compound	system	functional	remark	distance from the Cl atom to its nearest neighbour, La (charge 0) [Å]	displacement of the Cl atom from the lattice site (charge 0) [Å]
bixbyite La$_2$O$_3$	Cl atom occupying an O lattice site	r2SCAN	this charge state isn't settled	2.71	0.46